With r2SCANh, we obtain for As16Be8SiSn7 (space group I-4) a theoretical band gap of 1.5 eV.
With r2SCAN, we obtain for a dilute Pb impurity in CGaV3 (space group Cmcm) a heat of solution of lead on the gallium sublattice of 1.53 eV, a ΔH_sol(Pb on Ga site) at saturation of 1.53 eV and a ΔV per Pb-for-Ga substitution of 8.8 Å³.
With r2SCAN+rVV10, we obtain for BaO2Sc2 (space group I4/mmm) a modulus of rigidity of 24 GPa and a Young's modulus of 60 GPa.
With the study of doping limits (r2SCAN+rVV10, against HSE06's band edges), we obtain for AuO3Se (space group P-1) an n-type dopability limit below the conduction-band minimum (CBM) of 0.63 eV.
With r2SCAN, we obtain for As2O7Sr2 (space group P-1) a formation energy of -2.3 eV/atom.
Calculations on MgZn2Se2S (space group Cmc21) with r2SCAN+rVV10 yield a net magnetization of 0.0 μB per atom.
With r2SCAN, we obtain for InLa2Ni2(201) (space group P4/mbm) (NSP calculation) a work function Φ of 2.9 eV.
With r2SCAN, we obtain for the (021) surface of YPdSi (space group Pmmn) a specific surface energy of 1.2 J/m2.
With r2SCAN, we obtain for Co3Ni2Y(10-10) (space group P6/mmm) a r2SCAN E_ads(CH4, molecular) of -0.14 eV.
Calculations on Sc4AsTe3 (space group Cmmm) with r2SCAN+rVV10 (remark: metallic, and in good metals electrons carry most of the heat) yield a r²SCAN Wiedemann-Franz electronic thermal conductivity κ_el at 300 K of 16.00 W/m·K, a Debye sound velocity of 3.04 km/s, a maximum sound velocity over all directions of 5.55 km/s, a slowest speed of sound in any crystal direction of 2.32 km/s, an acoustic impedance Z (polycrystal) of 26.8 MRayl and a minimum lattice thermal conductivity at 300 K (Cahill model) of 0.65 W/m·K.
Calculations on AcSBr (space group P21/c) with HSE06 yield a theoretical smallest direct gap of 4.37 eV and a theoretical band gap in the presence of spin-orbit coupling of 4.27 eV.
Calculations on fcc La(100) (space group Fm-3m) with BEEF-vdW, on RPBE's structures yield an adsorption energy ΔE_H calculated with the BEEF-vdW functional of -0.64 eV, an E_ads of CO (BEEF-vdW) of -2.81 eV and a BEEF-vdW adsorption energy difference E_ads(H) − E_ads(CO) of 2.17 eV.
With r2SCAN+rVV10, we obtain for the (100) surface of LaPt3As (space group P4/nmm) a work function Φ of 4.0 eV.
Calculations on IrO6Sr2Ta (space group C2/m) with r2SCAN yield a net magnetization of 0.0 μB per atom.
Calculations on the (0001) surface of Zr2N2S (space group P63/mmc) with r2SCAN yield a specific surface energy of 1.2 J/m2.
With a hydrogen-like model (on r2SCAN's band mass), we obtain for the In_Zn defect in chalcopyrite GeP2Zn (remark: a hydrogen-like estimate) a donor transition level below the conduction band minimum of 0.03 eV and a deepest defect transition level, from the nearer of the VBM and CBM of 0.03 eV.